Compound  Space group  Theory  Result
NaLi3CdGe2TeSe6  Cc  derived from HSE06, and from the study of doping limits (r²SCAN+rVV10, against HSE06's band edges)  span between the two doping limits 0.46 eV
Nb35Ca5C39  #83  LDA  density 7.32 g/cm³; energy above competing phases 101 meV/atom; states at Fermi level 0.35 per eV per atom
CoAlO4H2  #6  r²SCAN+rVV10  bulk modulus 146 GPa
Mo31AlO48  #146  r²SCAN+U  shear modulus 62 GPa; Young's modulus 168 GPa
KTaN2  I-42d  r2SCAN  density 5.61 g/cm³; energy above competing phases 7 meV/atom; cohesive energy 5.71 eV/atom
WMoS4  Pnma  rev-vdW-DF2  density 6.28 g/cm³; energy above competing phases -2 meV/atom
Zr2SrN3(01-11)  #164  PBEsol  surface energy 1.4 J/m2
Ni2Si3  P63/mmc  r2SCAN  energy of formation -0.4 eV/atom